Computed values

## brucite MgH2O2 (P-3m1), +2.4% shear strain between [11-20] and [1-100]
r2SCAN+D3(BJ) results
energy relative to the unstrained cell: 0.916 meV/atom
shear stress: 1.591 GPa

## C2SiZr (R3m, no. 160), uniaxial strain ∥ [0001]: +1.5%
SevenNet-l3i5 (machine-learned potential) results
energy relative to the unstrained cell: 2.216 meV/atom
uniaxial stress, positive in tension: 3.433 GPa

## rock-salt sodium bromide, biaxially strained by +3% in the (111) plane
DFT-PBEsol results
energy relative to the unstrained cell: 3.948 meV/atom
mean in-plane stress, positive in tension: 0.960 GPa

## GaBNP (P3m1), +2.4% biaxial strain in the (0001) plane
MACE-MPA-0+D3(BJ) (machine-learned potential) results
energy relative to the unstrained cell: 10.44 meV/atom
mean in-plane stress, positive in tension: 5.738 GPa

## InN2Sc (P4/mmm, no. 123), sheared by +5.4% between the [001] and [110] axes
DFT (LDA) results
energy relative to the unstrained cell: 14.19 meV/atom
shear stress: 7.211 GPa

## cubic boron monoarsenide (F-43m, no. 216), uniaxial strain ∥ [001]: +2.4%
GFN1-xTB (tight binding) results
energy relative to the unstrained cell: 5.801 meV/atom
uniaxial stress, positive in tension: 5.962 GPa

## GaN2Sc (R-3m, no. 166), biaxially strained by -0.5% in the (0001) plane
PET-MAD-S 1.6 (machine-learned potential) results
energy relative to the unstrained cell: 0.881 meV/atom
mean in-plane stress, positive in tension: -2.753 GPa

## Si3Sn (P-4m2, no. 115), uniaxial strain ∥ [100]: -1.6%
TPSS results
energy relative to the unstrained cell: 2.420 meV/atom
uniaxial stress, positive in tension: -2.061 GPa

## fcc iridium, uniaxial strain ∥ [001]: +1.2%
MEAM (force field) results
energy relative to the unstrained cell: 2.818 meV/atom
uniaxial stress, positive in tension: 5.333 GPa

## rock-salt zirconium(IV) carbide, biaxially strained by -1.5% in the (001) plane
PET-OMAD-S (machine-learned potential) results
energy relative to the unstrained cell: 10.16 meV/atom
mean in-plane stress, positive in tension: -8.666 GPa

## CuAu-ordered AsGa2P, -3% biaxial strain parallel to (001), zero out-of-plane strain
DFT-r2SCAN results
energy relative to the unstrained cell: 24.75 meV/atom
mean in-plane stress, positive in tension: -6.509 GPa

## 2H-SiC (P63mc), +1.6% biaxial strain in the (11-20) plane, other dimensions held
GFN1-xTB (tight binding) results
energy relative to the unstrained cell: 8.920 meV/atom
mean in-plane stress, positive in tension: 7.657 GPa

## alpha-alane (aluminum trihydride), +1.5% biaxial strain parallel to (0001), zero out-of-plane strain
DFT-PBE results
energy relative to the unstrained cell: 0.317 meV/atom
mean in-plane stress, positive in tension: 0.732 GPa

## B2NP (P-4m2), -1% uniaxial strain along [001]
GFN1-xTB (tight binding) results
energy relative to the unstrained cell: 1.080 meV/atom
uniaxial stress, positive in tension: -3.883 GPa

## rutile GeO2 (P42/mnm), +1% biaxial strain in the (001) plane
PBE+D3(BJ) results
energy relative to the unstrained cell: 1.894 meV/atom
mean in-plane stress, positive in tension: 3.047 GPa

## hexagonal lanthanum sesquioxide (P-3m1, no. 164), biaxially strained by -1.2% in the (0001) plane
PET-OMat-S (machine-learned potential) results
energy relative to the unstrained cell: 3.280 meV/atom
mean in-plane stress, positive in tension: -2.660 GPa

## trigonal trimagnesium diantimonide, uniaxial strain ∥ [11-20]: -2%
MACE-MPA-0 (machine-learned potential) results
energy relative to the unstrained cell: 1.477 meV/atom
uniaxial stress, positive in tension: -0.884 GPa

## BeS2SeZn2 (P3m1, no. 156), +3% biaxial strain parallel to (0001), zero out-of-plane strain
DFT-PBEsol results
energy relative to the unstrained cell: 16.86 meV/atom
mean in-plane stress, positive in tension: 4.726 GPa

## body-centered cubic columbium, uniaxial strain ∥ [110]: -1%
PET-OMAD-S (machine-learned potential) results
energy relative to the unstrained cell: 0.304 meV/atom
uniaxial stress, positive in tension: -0.543 GPa

## antifluorite sodium monoxide, uniaxial strain ∥ [001]: -1%
optB88-vdW results
energy relative to the unstrained cell: 0.499 meV/atom
uniaxial stress, positive in tension: -1.028 GPa

## Mg3ZnO4 (Pm-3m), -2% biaxial strain in the (001) plane
PBEsol+D3(BJ) results
energy relative to the unstrained cell: 8.880 meV/atom
mean in-plane stress, positive in tension: -7.792 GPa

## AlInN2 (P3m1, no. 156), biaxially strained by +0.8% in the (0001) plane
DFT-r2SCAN results
energy relative to the unstrained cell: 1.638 meV/atom
mean in-plane stress, positive in tension: 2.584 GPa

## diamond (carbon), +1.6% biaxial strain parallel to (001), zero out-of-plane strain
AIREBO (force field) results
energy relative to the unstrained cell: 10.59 meV/atom
mean in-plane stress, positive in tension: 18.07 GPa

## AsBGaSb (R3m, no. 160), biaxially strained by +1.6% in the (0001) plane
MACE-MPA-0 (machine-learned potential) results
energy relative to the unstrained cell: 4.837 meV/atom
mean in-plane stress, positive in tension: 2.241 GPa